Compound & Space group & Method & EPC constant λ \\
\hline
Al$_{2}$La$_{2}$Ge$_{3}$ & C2/m & linear response in r2SCAN & 0.61 \\
Al$_{2}$Ga$_{2}$SmCa & Imm2 & linear response in r2SCAN & 0.54 \\